## ZnSrSb2 [P4/nmm, no. 129], Y_{Sr} center, substituted fraction x = 1/8
DFT (r2SCAN) results
substitution energy: 0.25 eV

## WTaS3Se [Cm, no. 8], nanosheet, N = 2 layers
r²SCAN+D3(BJ) results
⟨dNN⟩: 2.443 Å
thickness between the outermost atoms: 9.455 Å
mean interlayer spacing ⟨d⟩: 6.202 Å

## Co5Ru4NbTa2 [Pm, no. 6], V_{Ta}× center (next to 6 Co and 6 Ru), 24 atoms per supercell
rVV10 results
mean density of states in a window of roughly ±0.4 eV centred on EF: 1.336 states/eV per atom

## Ir3TiO8 [R-3, no. 148], F_{O} center (next to 3 Ir), substituted fraction x = 1/16
optB88-vdW results
mean density of states in a window of roughly ±0.4 eV centred on EF: 0.478 states/eV per atom

## Ir3Nb (0001) [P63/mmc, no. 194], 8.9 Å slab
rVV10+SOC results
mean density of states in a window of roughly ±0.2 eV centred on EF: 0.891 states/eV per atom

## Fr4RbBr5 [Immm], (010) surface, 7.3 Å film
DFT-PBEsol results
calculated minimum direct band gap: 4.043 eV

## Zr2Sc3N4 (10-11) [R-3m, no. 166], 8.3 Å slab
DFT (r2SCAN) results
surface energy γ: 2.70 J/m²

## trigonal barium disilicide, Au_{i}× center, 27-atom cell, Ba-rich growth conditions
DFT (LDA) results
remark: doubtful: it includes the strain energy of another functional's geometry
defect formation enthalpy ΔHf: 0.84 eV

## BaSrTl2I6 [R3], neutral Ba-on-Tl antisite (site 2 of 2), 30-atom cell
r²SCAN+D3(BJ)-ATM results
total magnetization of the cell: 1 Bohr magnetons
highest spin moment of any atom: 0.363 Bohr magnetons

## IrCsS2 [P63/mmc, no. 194]
PET-MAD-S 1.6 (machine-learned potential) results
cell volume per atom: 22.4 Å³ per atom

## Al2CuTi [R-3m, no. 166], Zn_{Cu} center (next to 6 Cu and 6 Ti), substituted fraction x = 1/8
DFT (r2SCAN) results
remark: doubtful: the average over energy may be far from the value at the Fermi level itself, and can even change the other way
mean density of states in a window of roughly ±0.4 eV centred on EF: 0.705 states/eV per atom

## CuPt5P [P4/mmm, no. 123], Cu_{Pt}× center (11-fold site), 28-atom cell, chemical potentials of the pure elements
DFT-PBEsol results
defect formation enthalpy ΔHf: 0.05 eV

## AuCoIr2La6 [R3, no. 146], Mn_{Ir} center (next to 1 Co and 6 La), substituted fraction x = 1/6
r²SCAN+rVV10 results
mean density of states in a window of roughly ±0.4 eV centred on EF: 0.839 states/eV per atom
spin polarization near the Fermi level: -5.77 %
total magnetization of the cell: 3.131 Bohr magnetons
highest spin moment of any atom: 3.892 Bohr magnetons

## In2GeTe6 [C2/c]
DFT-PBEsol results
lowest zone-center optical phonon frequency (negative if imaginary): 11.37 cm⁻¹

## dititanium carbide (Ti2C) [Fd-3m, no. 227], Y_{Ti} center, 12.5% Y doping
N12 results
mean density of states in a window of roughly ±0.4 eV centred on EF: 0.675 states/eV per atom

## PdRhTi4 [P4/mmm, no. 123]
DFT-PBEsol results
heat of formation: -0.55 eV per atom

## CoFeMnV (110) [F-43m, no. 216], 8.0 Å slab
DFT (r2SCAN) results
remark: doubtful
⟨dNN⟩: 2.461 Å
geometric slab thickness excluding atomic radii: 6.312 Å
shortest interatomic distance d_min: 2.419 Å

## Sn7Co3 [Im-3m, no. 229], V_{Sn}× center (4-fold site), 40-atom cell, Co-rich growth conditions
hybrid DFT (HSE06) results
remark: doubtful: it includes the strain energy of another functional's geometry
defect formation enthalpy ΔHf: 1.16 eV

## Fe4TaSc [F-43m, no. 216], V_{Sc}× center, 24-atom cell, chemical potentials of the pure elements
SOGGA results
remark: doubtful: it includes the strain energy of another functional's geometry
defect formation enthalpy ΔHf: 4.25 eV

## B4CO4, (110) film, about 12 Å thick (on the ordered crystal's own axes), with S for the outermost O
HISS results
electron affinity χ: 3.45 eV

## TaSc4S2 [Cmcm, no. 63]
hybrid DFT (HSE06) results
cell volume per atom: 20.3 Å³ per atom

## GaNi5Ir2 [Fmmm, no. 69]
DFT (r2SCAN) results
bulk modulus B0: 245 GPa

## In5CoHf [P4/mmm, no. 123], Al_{In} center (12-fold site), substituted fraction x = 1/20
hybrid DFT (HSE06) results
substitution energy: -0.18 eV

## orthorhombic lanthanum lutetium oxide, Hf_{La} center, substituted fraction x = 1/8
DFT (r2SCAN) results
a: 5.981 Å
b lattice parameter: 8.315 Å
cell length c: 5.793 Å
⟨d⟩ from the doped site to its 8 NNs: 2.437 Å
ΔV_atom/V_atom: -1.605 %